compound, symmetry, method, "band gap of the bands used, in HSE06 with spin-orbit coupling [eV]"
AlZnSbTe, R3m, r2SCAN's bands fitted to HSE06's (with spin-orbit coupling), 1.77
InZnAsS, R3m, r2SCAN's bands fitted to HSE06's (with spin-orbit coupling), 0.83
InCdPSe, R3m, r2SCAN's bands fitted to HSE06's (with spin-orbit coupling), 1.23
ordered CdTe0.5S0.5, P3m1, r2SCAN's bands fitted to HSE06's (with spin-orbit coupling), 0.60
ordered MoSe0.5S1.5, P3m1, r2SCAN's bands fitted to HSE06's (with spin-orbit coupling), 1.16